When a sheet of Bi2Te3 is calculated with RPBE+D3, the ionization energy is 5.28 eV.
When a two-dimensional (2D) nanosheet of Cu$_{2}$TeS$_{4}$ is calculated with DFT-PBEsol, the ionization energy is 5.36 eV.
We ran revTPSS on a two-dimensional (2D) nanosheet of tungsten molybdenum selenide (WMoSe$_{4}$) (in-plane strain: +4%, biaxial) and found that its ionization energy is 5.36 eV.
When a sheet of GaSe is calculated with DFT-PBE, the ionization energy is 5.81 eV.
We ran DFT-PBE on a two-dimensional (2D) nanosheet of Bi$_{2}$Br$_{3}$I$_{3}$ (uniaxial ΔL/L$_{0}$ = +4.8% along the in-plane direction orthogonal to a shortest lattice vector) (remark: doubtful) and found that its ionization energy is 6.78 eV.
We ran DFT-PBE on a two-dimensional (2D) nanosheet of titanium tin sulfide (TiSnS$_{4}$) (at the lattice parameters of ZrSnS$_{4}$) and found that its ionization energy is 6.59 eV.
We ran DFT-HSE06 on a two-dimensional (2D) nanosheet of Mo$_{2}$SeTe$_{3}$ (uniaxial ΔL/L$_{0}$ = -0.5% along the in-plane direction orthogonal to a shortest lattice vector) (remark: doubtful) and found that its ionization energy is 5.15 eV.
When a two-dimensional (2D) nanosheet of stannic sulfide is calculated with DFT-HSE06, the ionization energy is 7.40 eV.